Computed values

[DFT (LDA)] In6Se5S [Cm], 2D sheet, 1 layer: ionization potential (IP) = 6.1 eV
[DFT (r2SCAN)] LiAlF4, thin film exposing the (110) face, about 9 Å thick, with Br for the outermost F: ionization potential (IP) = 7.7 eV
[revPBE] Ga4AlP5 [R3m], (11-20) surface, 5.7 Å film: ionization potential (IP) = 5.2 eV
[DFT (r2SCAN)] AlGaAs2 [Cm], (010) surface, 6.0 Å film: ionization potential (IP) = 5.6 eV
[HSE03] Al5PAs4 [R3m], (11-20) surface, 4.0 Å film: ionization potential (IP) = 6.1 eV
[DFT (LDA)] hafnon (HfSiO4), (110) surface, 4.6 Å film: ionization potential (IP) = 8.1 eV
[DFT-PBE] AgAlS2 [P3m1], (11-20) surface, 5.2 Å film: ionization potential (IP) = 5.5 eV
[DFT (LDA)] WSSe [P-3m1], 2D sheet, 3 layers (remark: doubtful): ionization potential (IP) = 5.1 eV